We ran vdW-DF-cx on the (11-20) face of NiPt intermetallic in P-6m2, hexagonal (8.0 Å thick layer) and found that its magnetization M is 0.54 μ_B/atom. When a (11-20) surface slab of vanadium monoselenide (VSe) (ca. 7 Å thick, outermost selenium exchanged for phosphorus) is calculated with PBE, the magnetization M is 0.79 μ_B/atom. When Co2AlO4 in Fd-3m is calculated with r2SCAN, the magnetization M is 1.00 μ_B/atom. We ran LDA on FePt2Ni intermetallic in Pmmm, orthorhombic and found that its magnetization M is 0.94 μ_B/atom. We ran revPBE on Cs2MnH6 (cesium manganese hydride) in Fm-3m, cubic and found that its magnetization M is 0.33 μ_B/atom. We ran PBE on O1 Te1 V1(100) surface in Cmmm, orthorhombic (12.8 Å thick layer) and found that its magnetization M is 0.39 μ_B/atom. When a freestanding sheet of VSnS4 (vanadium tin sulfide) in C2/m, monoclinic (thickness of 2 layers) is calculated with LDA, the magnetization M is 0.10 μ_B/atom. We ran PBEsol on the (100) face of Mn2Al5 intermetallic in P4/mbm, tetragonal (4.4 Å thick layer) and found that its magnetization M is 0.76 μ_B/atom. When the (010) face of Zr4CrN5 (zirconium chromium nitride) in Immm, orthorhombic (4.5 Å thick layer) is calculated with PBEsol, the magnetization M is 0.21 μ_B/atom. When orthorhombic manganese phosphide(001) surface in Pnma, orthorhombic (11.7 Å thick layer) is calculated with PBE, the magnetization M is 0.85 μ_B/atom. We ran PBE on a (10-10) film of Co (about 11 Å thick, with Rh for the outermost Co) and found that its magnetization M is 1.50 μ_B/atom. When a (111) surface slab of Ni3Pd intermetallic (thickness ≈ 8 Å) is calculated with PBEsol, the magnetization M is 0.61 μ_B/atom. When Fe6 Ge1 Si2 Sn3 in P-6m2, hexagonal is calculated with PBE, the magnetization M is 0.65 μ_B/atom. We ran WC on the (001) face of CoCu intermetallic in P2/m, monoclinic (18.2 Å thick layer) and found that its magnetization M is 0.80 μ_B/atom. When NiAs-type MnSb in P63/mmc is calculated with PW91, the magnetization M is 1.59 μ_B/atom. In experiments on it, the saturation moment per atom is 1.76 μB (extrapolated to 0 K). When Pr2TiAlO6 (praseodymium titanium aluminum oxide) in R-3, rhombohedral is calculated with r2SCAN+rVV10 (remark: doubtful: the cell isn't fully relaxed), the magnetization M is 0.50 μ_B/atom. We ran LDA on CuAl2-type diiron boride and found that its magnetization M is 1.04 μ_B/atom. When it is measured, the saturation moment per atom is 1.27 μB (0 K, absolute saturation). When europium monoxide (EuO) in Fm-3m, cubic is calculated with PBE+U, the magnetization M is 3.50 μ_B/atom. In the lab, EuO (Fm-3m) shows a saturation moment per atom of 3.4 μB (rock-salt). When a (001) surface slab of palladium (Pd) (ca. 10 Å thick, outermost palladium exchanged for cobalt) is calculated with PBEsol, the magnetization M is 1.00 μ_B/atom. When VGaSb in P3112 is calculated with PBEsol, the magnetization M is 0.10 μ_B/atom. When K6MnCl8 (potassium manganese chloride) in Fm-3m, cubic is calculated with HSE06, the magnetization M is 0.33 μ_B/atom. When ZnNi2O4 spinel is calculated with rSCAN, the magnetization M is 0.29 μ_B/atom. When manganese distannide (MnSn2) in I4/mcm, tetragonal is calculated with PBEsol, the magnetization M is 0.68 μ_B/atom. We ran r2SCAN on the (001) face of MoFe2B4 (molybdenum iron boride) in Immm, orthorhombic (12.5 Å thick layer) and found that its magnetization M is 0.42 μ_B/atom. We ran PBE on NiAg intermetallic in P4/mmm, tetragonal and found that its magnetization M is 0.16 μ_B/atom. When a (110) surface slab of zinc oxide (ZnO) (ca. 9 Å thick, outermost zinc exchanged for nickel) is calculated with HSEsol, the magnetization M is 0.33 μ_B/atom. We ran PW91 on the (010) face of CoFe intermetallic in Cmmm, orthorhombic (10.0 Å thick layer) and found that its magnetization M is 2.17 μ_B/atom. When BaCaRuO4 in I4mm is calculated with PBE, the magnetization M is 0.12 μ_B/atom. When Sr2VTaO6 (strontium vanadium tantalum oxide) in P4/mmm, tetragonal is calculated with PBEsol, the magnetization M is 0.19 μ_B/atom. We ran PBEsol on the (11-20) surface of CuFeSe2 in P3m1 (3.9 Å film) and found that its magnetization M is 0.77 μ_B/atom. We ran r2SCAN on the (010) face of Fe3CoPtNi intermetallic in Amm2, orthorhombic (5.6 Å thick layer) and found that its magnetization M is 2.05 μ_B/atom. We ran PBEsol on the (100) face of Ir2Co intermetallic in Immm, orthorhombic (4.0 Å thick layer) (remark: doubtful) and found that its magnetization M is 0.67 μ_B/atom.